Computed values

[hybrid DFT (HSE06)] ZrSiO4 [I41/amd], (P_Si–Al_Si) defect complex, charge +1, spin 1/2, about Cs symmetry, nucleus: Al with 4 O at 1.71 to 1.81 Å, part of the defect, 1.81 Å from the atom with the most spin (remark: the isotropic part lacks core polarization): smallest-magnitude principal component of A(²⁷Al) = -19.1 MHz, aluminum-27 A-tensor principal value ranked second by magnitude = -23.0 MHz, largest-magnitude principal value of the ²⁷Al hyperfine tensor = -23.8 MHz
[RPBE//r2SCAN+rVV10] MgF2 (110) surface, reaction Mg* + 2 F* + iPrOH(g) → Mg vacancy + MgF(OiPr)(g) + HF(g) at a top Mg atom (originally bonded to 5 F), periodic surface cell, 1.58 nm² in area (remark: r2SCAN+rVV10 missed its lab check on which materials etch): ΔE_overall per atom removed = 5.08 eV
[LAK on r2SCAN geometries] InGaZnO4 (R3m) with Pb on 11.1% of the In sites (1.4×10²¹ cm⁻³), crystal with Ga and Zn in separate layers, periodic array of neutral dopants, at the undoped r2SCAN lattice, no spin-orbit coupling (remark: not checked against measurements; its carriers are neither clearly free nor bound): spin magnetic moment per dopant atom = 0.94 μ_B, local magnetic moment of Pb = 0.31 μ_B, spin moment on the atoms adjacent to Pb = 0.59 μ_B
[r2SCAN on HSE06 geometries] h-BN, (V_B–Si_B) defect complex, at the measured lattice, charge -1, spin 1/2, about C1 symmetry, nucleus: N with 2 B at 1.39 Å, 2.61 Å from the atom with the most spin (remark: in a test radical the isotropic part was over 25% off the all-electron value): a_iso(¹⁴N) = 76.3 MHz, dipolar hyperfine coupling T of ¹⁴N (A∥ = A_iso + 2T) = 13.9 MHz
[PBEsol on r2SCAN+rVV10 geometries] ferroelectric o-phase (Pca21) Hf0.5Zr0.5O2 (001) layer between two grounded W (110) contacts, 8 cation planes thick, ordered alloy, bcc W strained to fit the film, single domain, polarization counted from cubic fluorite, with Sn in place of all the outermost cations at its top interface, polarized away from the top interface (remark: not checked against measurements; an interface reacted): change in electron barrier height at the top interface relative to the stoichiometric interface = 0.78 eV
[rev-vdW-DF2] otherwise clean Si0.25Ge0.75(001)-2×1, band of the Si-H stretch of SiH bonded to two Ge and Si (one mode per cell) at the reacting site before the step H* + H* → H2(g) (at neighbouring atoms of two dimers in one row (Si-H and Si-H)), computational cell 2.5 nm² in area: mean internuclear distance r of the bonds taking part in the stretch = 1.505 angstrom
[ωB97M-V//ωB97X-D3(BJ)] the gas-phase ligand exchange Ti(CH3)CpCl2 + Al(CH3)3 → Ti(CH3)2CpCl + Al(CH3)2Cl: Eckart tunneling correction factor for the highest transition state at 100 °C = 1, Eckart tunneling correction factor for the highest transition state at 200 °C = 1, Eckart tunneling correction factor for the highest transition state at 300 °C = 1, Eckart tunneling correction factor for the highest transition state at 400 °C = 1
[DFT (r2SCAN)] NbAl3 [I4/mmm], migration of the N interstitial (remark: not checked against measurements): classical energy barrier to three-dimensional migration (no ZPE) = 1.40 eV, migration energy for three-dimensional diffusion including zero-point energy = 1.38 eV
[rev-vdW-DF2//r2SCAN+rVV10] F-adsorbed Si(100) (θ = 13.5 F/nm², clean starting surface: p(2×2), buckled dimers), removal of one surface atom as SiF2(g), periodic surface cell, 1.18 nm² in area (remark: not checked against measurements; a rebuilt layer, which a real surface needn't reach; an upper bound): lowest removal energy found among the sites, with any ligands supplied by the surface = 1.81 eV
[r2SCAN+rVV10] Sc/W co-substituted ZrO2 (monoclinic, P21/c) with cation fractions of 6.25% and 3.12%, respectively, fully relaxed, single Zr29Sc2WO64 SQS (remark: not checked against measurements): bulk modulus (Voigt–Reuss–Hill average) = 166 GPa, VRH shear modulus = 91 GPa
[hybrid DFT (HSE06)] InGaZnO4 [P2/m], (Zn_Ga–Li_Zn) defect complex, Ga and Zn ordered in rows, charge +1, spin 3/2, about C1 symmetry, nucleus: Ga with 5 O at 1.87 to 2.14 Å, 1.91 Å from the atom with the most spin (remark: the isotropic part lacks core polarization): gallium-69 contact hyperfine constant = -27.5 MHz, axial hyperfine coupling constant b of ⁶⁹Ga (with A∥ = a + 2b) = -0.37 MHz
[HSE06 on r2SCAN+rVV10 geometries] polar Pca2₁ Hf0.5Zr0.5O2 with cation-site Al and anion-site H fractions of 3.12% and 1.56% respectively, zero external stress, one special quasi-random Zr16Hf15AlO63H cell, domain-wall-free switching with interchange of the spacer and polar layers (remark: not checked against measurements; may be too low, as this method's own top may lie elsewhere; another path to the same state is lower): barrier height for polarization switching = 56.6 meV per formula unit